Compound, Case, Method, Remark, O–N distance [Å], Highest harmonic LVM wavenumber of the defect in a rigid host [1/cm], net atomic charge of that O from Bader analysis [e], net atomic charge of that N from Bader analysis [e]
N on O's site in amorphous InGaZnO4 (cooled at 3 K/ps), "charge +1, as N bonded to an O, with O bonded to In at 2.16 Å, In at 2.17 Å, and N bonded to Ga at 1.89 Å, Ga at 1.91 Å, In at 2.23 Å", DFT-r2SCAN, a learned potential made the glass, 1.535, 817, -0.87, -0.97